Compound, Space group, System, Theory, Remark, Result
cubic cesium lead tribromide, -, -, DFT-PBE, -, calculated band gap 1.55 eV
orthorhombic NbPS10Ta2, "Pmm2, orthorhombic", at p = 1 GPa, DFT-PBEsol, doubtful: the cell's symmetry or starting geometry may have kept it from a lower structure, volume 21.2 Å³ per atom
monoclinic BaIP, "Cc, monoclinic", "ε_biax = +2.4% in the (100) plane, all other strains zero", HSE06@PBE, -, calculated band gap 0.94 eV
trigonal CdMgTe3Zn, "P3m1, trigonal", -, MS2, -, hole mass (harmonic mean over directions) 0.269 m_e
ScInO3, R32, -, SevenNet-l3i5 (machine-learned potential), -, volume 12.6 Å³ per atom
hexagonal S2Te2TiW, "P-6m2, hexagonal", -, PBE+D3(BJ), -, volume 20.6 Å³ per atom
monoclinic C2Ge2Si3Sn, "Cm, monoclinic", (010) plane strained biaxially by -0.5%, DFT (LDA), -, calculated band gap 0.00 eV
trigonal AsBInP, "P3m1, trigonal", -, DFT (LDA), -, bulk modulus 87 GPa
TiSe2, -, "sheet, -1.2% biaxial strain in its plane", DFT-r2SCAN, -, work function 5.42 eV
CuAu-ordered Ga0.5Al0.5N, -, -, PBE+D3(BJ), doubtful: it includes the strain energy of another functional's geometry, energy relative to the Pmn21 structure 7.62 meV/atom
trigonal CuInNi, "P3m1, trigonal", -, DFT-PBEsol, -, volume 13.8 Å³ per atom
cubic Al4CdO8Zn, "F-43m, cubic", -, MACE-MPA-0+D3(BJ) (machine-learned potential), -, formation energy -2.73 eV per atom